DFT results

With optB88-vdW//rev-vdW-DF2, we obtain for MoI* + H* → Mo* + HI* on Mo(111) (remark: this method puts whole depositions too far uphill) a Δ_rE for separately adsorbed species of 2.34 eV.
With rev-vdW-DF2, we obtain for splitting of CH₃CH₂C(C)(O)CHCC* into co-products CH₃CH₂C(C)O* and CHCC* on the (101̄5) face of ruthenium (remark: not checked against measurements) a Δ_rE for separately adsorbed species of -0.47 eV.
Calculations on the reaction O-H* + MoCl5 → O-MoCl4* + HCl at a full inhibitor layer of bis(dimethylamino)dimethylsilane (bound by SiMe2(NMe2)2 + H* → SiC4H12N* + C2H7N; 0.7 per nm²) on SiOCH, modeled as methylated amorphous SiO₂ with 2.8 Si-CH₃ and 1.4 OH per nm² (1.45 nm² cell) with r2SCAN+rVV10 (remark: not checked against measurements; one patch of a glass that a learned potential made; the slab may have a lower form) yield a reaction energy with the products still adsorbed, referenced to the separated reactants of 0.63 eV and a reaction energy including product desorption, relative to the separated reactants of 0.90 eV.
With optB88-vdW//rev-vdW-DF2, we obtain for the reaction hfac* + O* → CF3C(O)CC(CF3)O* + OH* on Rh(211) (hfac: hexafluoroacetylacetonate) (remark: not checked against measurements) a Δ_rE for separately adsorbed species of 0.28 eV.